A (11-20)-oriented surface of Ag6Al [R-3] (11.3 Å film) was studied in LDA, where its electronic DOS in a window of about ±0.2 eV centered on the Fermi energy equals 0.318 states/eV per atom.

AgAl [Fd-3m] was studied in MS-PBEl, where its electronic DOS in a window of about ±0.2 eV centered on the Fermi energy equals 0.289 states/eV per atom.

Within WC, a (001)-oriented surface of Rh4InSn6 [I-42m] (4.8 Å film) is found to have an electronic DOS in a window of about ±0.2 eV centered on the Fermi energy of 0.518 states/eV per atom.

Ti3Cr2N5 [Immm] was studied in MS-PBEl, where its electronic DOS in a window of about ±0.2 eV centered on the Fermi energy equals 0.317 states/eV per atom, its spin polarization P close to the Fermi level equals -33.88 % and its maximum local spin moment equals 2.423 μB.